Calculated properties

InGaZnO4 with an amorphous structure, O atom (bonded to 3 In; 3.36 Å from the defect) at interstitial H (charge -1; as a hydroxyl; nearest metals Ga at 2.3 Å, In at 2.8 Å, In at 2.9 Å, In at 3.2 Å and In at 3.3 Å) by LAK on r2SCAN geometries (remark: such values missed their lab check; a learned potential made the glass; it may ionize in a larger cell; metals trap two of the electrons, and in HSE06 such forms are almost never as stable as charge +1) -> ¹⁷O QCC (C_Q) 4.22 MHz
amorphous In-Ga mixed oxide with a molar In-to-Ga ratio of 3:1, O atom (bonded to 2 In and 1 Ga; to 3 In and 1 Ga without the defect; 3.72 Å from the defect) at interstitial H (charge +1; as a hydroxyl; nearest metals In at 2.5 Å, In at 2.7 Å, In at 2.7 Å, In at 2.9 Å and In at 3.2 Å) by r²SCAN (remark: such values missed their lab check; a learned potential made the glass) -> ¹⁷O QCC (C_Q) 5.88 MHz, quadrupolar asymmetry parameter η_Q 0.35
amorphous mixed oxide of indium, gallium and zinc in the atomic proportions 2:1:3, O atom (bonded to 1 In, 1 Ga and 2 Zn at 1.88 to 2.17 Å), defect-free, quenched sample 2 by r²SCAN (remark: such values missed their lab check; a learned potential made the glass) -> ¹⁷O QCC (C_Q) -4.12 MHz, quadrupolar asymmetry parameter η_Q 0.59
amorphous In-Zn mixed oxide with a molar In-to-Zn ratio of 1:5, O atom (bonded to 3 Zn at 1.89 to 1.93 Å), defect-free, quenched sample 1 by r2SCAN with semicore states (remark: such values missed their lab check; a learned potential made the glass) -> ¹⁷O QCC (C_Q) 2.96 MHz
amorphous In-Zn mixed oxide with a molar In-to-Zn ratio of 1:1, O atom (bonded to 3 In; to 4 In without the defect; 2.84 Å from the defect) at interstitial H (charge -1; as H on metal; nearest metals In at 1.7 Å, In at 1.9 Å, In at 2.7 Å, In at 2.8 Å and In at 3.4 Å) by r²SCAN (remark: such values missed their lab check; a learned potential made the glass; usually not the lowest form at this charge) -> ¹⁷O QCC (C_Q) 3.94 MHz, quadrupolar asymmetry parameter η_Q 0.67
amorphous In-Zn mixed oxide with a molar In-to-Zn ratio of 1:3, O atom (bonded to 3 In and 1 Zn; 3.68 Å from the defect) at an O vacancy (charge +2; the missing O was bonded to 1 In and 3 Zn; nearest metals Zn at 2.0 Å, Zn at 2.3 Å, In at 2.6 Å, Zn at 2.7 Å and Zn at 3.3 Å) by HSE06 on r2SCAN geometries (remark: such values missed their lab check; a learned potential made the glass) -> ¹⁷O QCC (C_Q) 3.77 MHz
amorphous Ga-Zn mixed oxide with a molar Ga-to-Zn ratio of 5:1, O atom (bonded to 3 Ga; to 4 Ga without the defect; 3.97 Å from the defect) at interstitial H (charge +1; as a hydroxyl; nearest metals Ga at 2.3 Å, Ga at 2.4 Å, Zn at 2.4 Å, Ga at 2.7 Å and Ga at 2.8 Å) by LAK on r2SCAN geometries (remark: such values missed their lab check; a learned potential made the glass) -> ¹⁷O QCC (C_Q) 2.78 MHz
amorphous mixed oxide of indium, gallium and zinc in the atomic proportions 4:2:3, O atom (bonded to 2 In and 2 Zn; 2.48 Å from the defect) at an O vacancy holding one H (charge +1; as H on metal; the missing O was bonded to 3 In and 1 Zn; nearest metals In at 2.1 Å, In at 2.3 Å, Zn at 2.4 Å, In at 2.7 Å and Zn at 3.1 Å) by LAK on r2SCAN geometries (remark: such values missed their lab check; a learned potential made the glass) -> ¹⁷O QCC (C_Q) 3.62 MHz
amorphous In-Ga-Zn oxide (In:Ga:Zn = 5:1:6), O atom (bonded to 2 In, 1 Ga and 1 Zn; 2.99 Å from the defect) at interstitial H (charge -1; as H on metal; nearest metals Zn at 1.7 Å, Zn at 1.7 Å, Ga at 2.8 Å, Zn at 3.0 Å and In at 3.1 Å) by HSE06 on r2SCAN geometries (remark: such values missed their lab check; a learned potential made the glass; usually not the lowest form at this charge) -> ¹⁷O QCC (C_Q) 3.17 MHz
In2O3 with an amorphous structure, O atom (bonded to 3 In; 2.68 Å from the defect) at an O vacancy (charge +2; the missing O was bonded to 3 In; nearest metals In at 2.5 Å, In at 2.9 Å, In at 3.2 Å, In at 3.6 Å and In at 3.8 Å) by LAK on r2SCAN geometries (remark: such values missed their lab check; a learned potential made the glass; includes a lasting rearrangement of the glass) -> ¹⁷O QCC (C_Q) 3.29 MHz
amorphous mixed oxide of indium, gallium and zinc in the atomic proportions 1:2:1, O atom (bonded to 1 In and 3 Zn at 1.90 to 2.23 Å), defect-free, quenched sample 1 by r2SCAN with semicore states (remark: such values missed their lab check; a learned potential made the glass) -> ¹⁷O QCC (C_Q) 1.31 MHz
Ga2O3 with an amorphous structure, O atom (bonded to 4 Ga at 1.87 to 2.32 Å), defect-free, quenched sample 4 by LAK on r2SCAN geometries (remark: such values missed their lab check; a learned potential made the glass) -> ¹⁷O QCC (C_Q) 3.54 MHz
amorphous mixed oxide of indium, gallium and zinc in the atomic proportions 2:3:1, O atom (bonded to 2 In and 1 Zn; 3.57 Å from the defect) at an O vacancy holding one H (charge +1; as H on metal; the missing O was bonded to 2 In and 1 Ga; nearest metals Ga at 1.7 Å, In at 2.1 Å, In at 3.3 Å, In at 3.5 Å and Ga at 3.6 Å) by r²SCAN (remark: such values missed their lab check; a learned potential made the glass) -> ¹⁷O QCC (C_Q) 3.92 MHz, quadrupolar asymmetry parameter η_Q 0.24
amorphous Ga-Zn mixed oxide with a molar Ga-to-Zn ratio of 2:1, O atom (bonded to 2 Ga and 1 Zn; 3.42 Å from the defect) at interstitial H (charge -1; as H on metal; nearest metals Ga at 1.7 Å, Ga at 1.8 Å, Ga at 3.2 Å, Ga at 3.3 Å and Ga at 3.6 Å) by r²SCAN (remark: such values missed their lab check; a learned potential made the glass; usually not the lowest form at this charge; includes a lasting rearrangement of the glass) -> ¹⁷O QCC (C_Q) 4.15 MHz, quadrupolar asymmetry parameter η_Q 0.09
amorphous mixed oxide of indium, gallium and zinc in the atomic proportions 2:1:2, O atom (bonded to 1 In, 1 Ga and 1 Zn; to 2 In, 1 Ga and 1 Zn without the defect; 1.97 Å from the defect) at an O vacancy (charge +2; the missing O was bonded to 1 Ga and 3 Zn; nearest metals Ga at 1.8 Å, Zn at 2.0 Å, Zn at 2.2 Å, Zn at 2.7 Å and In at 3.6 Å) by LAK on r2SCAN geometries (remark: such values missed their lab check; a learned potential made the glass) -> ¹⁷O QCC (C_Q) 4.10 MHz
amorphous In-Ga-Zn oxide (In:Ga:Zn = 3:2:1), O atom (bonded to 2 In and 1 Ga; 3.80 Å from the defect) at interstitial H (charge -1; as a hydroxyl; nearest metals Zn at 2.5 Å, Ga at 2.5 Å, In at 2.7 Å, In at 2.8 Å and Ga at 3.0 Å) by r²SCAN (remark: such values missed their lab check; a learned potential made the glass; metals trap two of the electrons, and in HSE06 such forms are almost never as stable as charge +1) -> ¹⁷O QCC (C_Q) 5.27 MHz, quadrupolar asymmetry parameter η_Q 0.39